r2SCAN+U, an upper bound predicts that Y₅V₂O₁₂ in #2 has a depth of the polar well of 0.0 meV per atom and a barrier to reversing the polarisation of 0.0 meV per atom.
r2SCAN, an upper bound predicts that orthorhombic Bi₂MoO₆ has a depth of the polar well of 56.4 meV per atom and a barrier to reversing the polarisation of 56.4 meV per atom.
r2SCAN+U, an upper bound predicts that NbVO₅ in #9 has a depth of the polar well of 8.5 meV per atom and a barrier to reversing the polarisation of 8.5 meV per atom.